Calculated properties

When SnGe2SeTe2 (P3m1, no. 156) is calculated with DFT-HSE06, the theoretical maximum bandgap in the neighbourhood of the Fermi energy is 0.558 eV and the theoretical HOMO-LUMO energy gap ΔEHL is 0.558 eV.
We ran DFT (LDA) on the (11-20) surface plane of SrAlGe (P-6m2, no. 187) (d_slab = 6.5 Å) (remark: doubtful: it includes the strain energy of another functional's geometry) and found that its γ_surf is 1.0 J/m2.